Q: What does DFT-HSE06 give for tetragonal (P42/nmc) Hf0.25Zr0.75O2 with Ba on 6.25% of the cation sites and compensating vacancies on 3.12% of the O sites (stress-free, one quasi-random Zr23Hf7Ba2O62 cell) (remark: not checked against measurements; the tetragonal cell is distorted, and is tetragonal only on average)?
A: The mean optical permittivity is 4.58.

Q: What does r2SCAN+rVV10 give for vacancy-compensated Tm-doped Pca2₁ ZrO$_{2}$, Tm on 12.5% of cation sites and vacancies on 3.12% of O sites (zero pressure, one Zr$_{28}$Tm$_{4}$O$_{62}$ SQS) (remark: not checked against measurements)?
A: The mean optical permittivity is 4.89.

Q: What does r2SCAN+rVV10 give for Pb-doped m-HfO$_{2}$ (P21/c), 9.38 cat% Pb, with 4.69% compensating O vacancies (zero pressure, one Hf$_{29}$Pb$_{3}$O$_{61}$ SQS) (remark: not checked against measurements)?
A: The mean optical permittivity is 4.84.

Q: What does DFT (LDA) give for t-phase HfO$_{2}$ (P42/nmc) with 12.5 cation % Al filled layer by layer into adjacent cation planes stacked along [010] of the polar phase and compensating vacancies at 3.12% of the O positions (variable-cell relaxation to zero stress, Hf$_{28}$Al$_{4}$O$_{62}$ supercell) (remark: not checked against measurements; the tetragonal cell is distorted, and is tetragonal only on average)?
A: The mean optical permittivity is 4.96.

Task: estimate the DFT (LDA) result for P42/nmc-phase Hf$_{0.5}$Zr$_{0.5}$O$_{2}$ whose cation sites are 3.12% Mg and whose O sites are 1.56% vacant, the vacancies compensating the dopant (zero pressure, one Zr$_{16}$Hf$_{15}$MgO$_{63}$ SQS) (remark: not checked against measurements; the cell is held, and may deform if free).
Answer: mean optical permittivity 5.34

Task: estimate the DFT-r2SCAN result for Ba-doped m-Hf$_{0.5}$Zr$_{0.5}$O$_{2}$ (P21/c), 3.12 cat% Ba, with 1.56% compensating O vacancies (0% biaxial strain relative to the polar phase's (111) plane, lowest-energy orientation for this phase, one Zr$_{16}$Hf$_{15}$BaO$_{63}$ SQS cell) (remark: not checked against measurements).
Answer: mean optical permittivity 4.67

Q: What does r2SCAN+rVV10 give for Al,Si-codoped t-ZrO$_{2}$ (P42/nmc) with 6.25% Al and 3.12% Si on the cation sublattice and 1.56% of O sites vacant for charge compensation (zero pressure, one Zr$_{29}$Al$_{2}$SiO$_{63}$ SQS) (remark: not checked against measurements; the tetragonal cell is distorted, and is tetragonal only on average; the cell is held, and may deform if free)?
A: The mean optical permittivity is 4.90.

Task: estimate the DFT-r2SCAN result for Er-doped m-Hf$_{0.5}$Zr$_{0.5}$O$_{2}$ (P21/c), 6.25 cat% Er, with 1.56% compensating O vacancies (zero pressure, one Hf$_{15}$Zr$_{15}$Er$_{2}$O$_{63}$ SQS) (remark: not checked against measurements).
Answer: mean optical permittivity 4.62